Simulation summary

When the (001) surface plane of InRbPo (Cmcm) (11.0 Å film) is calculated with GGA-PBEsol, the calculated min. direct gap is 0.849 eV.
When a beryllium substitutional on germanium in L12 Ni3Ge (1 in 8) is calculated with optPBE-vdW, the density of states within about 0.4 eV of the Fermi energy is 0.828 states/eV per atom, the DOS spin polarization near EF is -2.22 %, the total magnetization of the cell is 0.459 Bohr magnetons and the maximum local spin moment is 0.024 Bohr magnetons.
We ran HISS on strontium tellurate (SrTeO4) (P2/c) and found that its calculated min. direct gap is 4.858 eV.
We ran WC on the (11-20) surface plane of magnesium cyanamide (MgCN2) (P63/mmc) (6.5 Å film) and found that its VBM depth below vacuum is 5.4 eV.
We ran r²SCAN on a neutral Ba vacancy (4-fold site) in Ba5As2 (P-1) (28-atom cell) and found that its average displacement of first-nearest-neighbor atoms away from the defect site is 0.284 Å and its max. displacement of host atoms is 0.658 Å.
When Ga3AlSb2As2 (Amm2) is calculated with r²SCAN, the hole effective mass (harmonic mean over directions) is 0.091 m₀ and the ΔE_mix vs. Amm2 Ga3AlSb4 and Amm2 Ga3AlAs4 is 37.01 meV atom⁻¹.
We ran PET-MAD-S 1.6 (machine-learned potential) on InGeTe3 (P-31m) (remark: doubtful: it includes the strain energy of another functional's geometry) and found that its formation energy per atom is -0.3 eV/atom.
When a gallium substitutional on arsenic (site 2 of 3) in Ni3RuLa2As4 (C222) (1 in 12) is calculated with GGA-PBEsol, the density of states within about 0.4 eV of the Fermi energy is 0.576 states/eV per atom.